First-principles data

rhombohedral Y3Co2Al7 (R-3m, #166) was studied in r2SCAN, where its volume dependence of the magnetic moment, ∂ln m/∂ln V equals 0.97 and its bulk modulus equals 94.6 GPa. monoclinic Ca3LaV4O12 (Pm, #6) was studied in r2SCAN+U, where its volume dependence of the magnetic moment, ∂ln m/∂ln V equals 0.54 and its bulk modulus equals 191 GPa. Sc2Mn3Ru (C2/m) was studied in r2SCAN, where its volume dependence of the magnetic moment, ∂ln m/∂ln V equals 1.09 and its bulk modulus equals 94.6 GPa. Within r2SCAN, tetragonal Cu4CrS4 (I-42m, #121) is found to have a volume dependence of the magnetic moment, ∂ln m/∂ln V of 0.78 and a bulk modulus of 81.6 GPa. NaMn6(P3O10)(P2O7)2 (P21/m) was studied in r2SCAN+U, where its volume dependence of the magnetic moment, ∂ln m/∂ln V equals 0.05 and its bulk modulus equals 91.5 GPa. tetragonal DyMn12 (I-4m2, #119) was studied in r2SCAN (remark: 4f moments left out), where its volume dependence of the magnetic moment, ∂ln m/∂ln V equals 0.72 and its bulk modulus equals 66.8 GPa. Within r2SCAN, HfMn2Ga5 (I4/mmm) is found to have a volume dependence of the magnetic moment, ∂ln m/∂ln V of 1.16 and a bulk modulus of 98.7 GPa. Within r2SCAN, hexagonal Sc6PtSn2 (P-62m, #189) is found to have a volume dependence of the magnetic moment, ∂ln m/∂ln V of -1.36 and a bulk modulus of 76.8 GPa. Within r2SCAN, orthorhombic LaCoNi4 (Cmmm, #65) is found to have a volume dependence of the magnetic moment, ∂ln m/∂ln V of 1.13 and a bulk modulus of 134 GPa. Within r2SCAN, HfV6Sn4 (R-3m) is found to have a volume dependence of the magnetic moment, ∂ln m/∂ln V of 7.57 and a bulk modulus of 116 GPa. Within r2SCAN, cubic ScHfCoRh (F-43m, #216) is found to have a volume dependence of the magnetic moment, ∂ln m/∂ln V of 1.36 and a bulk modulus of 148 GPa. tetragonal CaLaY2 (P4mm, #99) was studied in r2SCAN, where its volume dependence of the magnetic moment, ∂ln m/∂ln V equals 0.09 and its bulk modulus equals 28.6 GPa. Within r2SCAN, orthorhombic YFe2Ga (Pmma, #51) is found to have a volume dependence of the magnetic moment, ∂ln m/∂ln V of 0.75 and a bulk modulus of 89.1 GPa. tetragonal BaNiSe2 (P4/nmm, #129) was studied in r2SCAN, where its volume dependence of the magnetic moment, ∂ln m/∂ln V equals 2.87 and its bulk modulus equals 42.5 GPa. Within r2SCAN, monoclinic Cr2Rh3Ir4 (C2/m, #12) is found to have a volume dependence of the magnetic moment, ∂ln m/∂ln V of 1.80 and a bulk modulus of 279 GPa. tetragonal Ti2VAuC (P4/mmm, #123) was studied in r2SCAN, where its volume dependence of the magnetic moment, ∂ln m/∂ln V equals 1.90 and its bulk modulus equals 184 GPa. orthorhombic LaYCo2 (Amm2, #38) was studied in r2SCAN, where its volume dependence of the magnetic moment, ∂ln m/∂ln V equals 0.78 and its bulk modulus equals 40.7 GPa. Within r2SCAN, rhombohedral Hf2Ir3Sn2 (R3m, #160) is found to have a volume dependence of the magnetic moment, ∂ln m/∂ln V of -0.01 and a bulk modulus of 188 GPa. cubic Ni3PtN (Pm-3m, #221) was studied in r2SCAN, where its volume dependence of the magnetic moment, ∂ln m/∂ln V equals 1.94 and its bulk modulus equals 240 GPa. Within r2SCAN, La2Co3ZnGe4 (P-4m2) is found to have a volume dependence of the magnetic moment, ∂ln m/∂ln V of 0.63 and a bulk modulus of 105 GPa. Within r2SCAN, tetragonal Ni5Ir4 (I4/mmm, #139) is found to have a volume dependence of the magnetic moment, ∂ln m/∂ln V of 3.77 and a bulk modulus of 260 GPa. Within r2SCAN, tetragonal Co2GaAl (P4/mmm, #123) is found to have a volume dependence of the magnetic moment, ∂ln m/∂ln V of 3.14 and a bulk modulus of 183 GPa. tetragonal LaCoAs2 (P4/nmm, #129) was studied in r2SCAN, where its volume dependence of the magnetic moment, ∂ln m/∂ln V equals 2.70 and its bulk modulus equals 90.8 GPa. Within r2SCAN, cubic Hf6Co7Al16 (Fm-3m, #225) is found to have a volume dependence of the magnetic moment, ∂ln m/∂ln V of 3.82 and a bulk modulus of 143 GPa. Within r2SCAN, Co3RhIr12 (P4/mmm) is found to have a volume dependence of the magnetic moment, ∂ln m/∂ln V of 1.25 and a bulk modulus of 327 GPa. rhombohedral V3Fe4 (R-3, #148) was studied in r2SCAN, where its volume dependence of the magnetic moment, ∂ln m/∂ln V equals 1.94 and its bulk modulus equals 129 GPa. Within r2SCAN+U, trigonal MnPtGeO6 (P-31c, #163) is found to have a volume dependence of the magnetic moment, ∂ln m/∂ln V of 2.72 and a bulk modulus of 170 GPa. Within r2SCAN, EuIrAl4Si2 (P4/mmm) is found to have a volume dependence of the magnetic moment, ∂ln m/∂ln V of -0.03 and a bulk modulus of 103 GPa. Within r2SCAN, E-Mg3Cr2Al18 is found to have a volume dependence of the magnetic moment, ∂ln m/∂ln V of 3.97 and a bulk modulus of 87.5 GPa. Mn2Pd9Ag (P4/mmm) was studied in r2SCAN, where its volume dependence of the magnetic moment, ∂ln m/∂ln V equals 0.29 and its bulk modulus equals 161 GPa. tetragonal V2AuAl (P4/mmm, #123) was studied in r2SCAN, where its volume dependence of the magnetic moment, ∂ln m/∂ln V equals 1.62 and its bulk modulus equals 144 GPa. Within r2SCAN, Sc3MgN (P21/m) is found to have a volume dependence of the magnetic moment, ∂ln m/∂ln V of 0.47 and a bulk modulus of 71.7 GPa.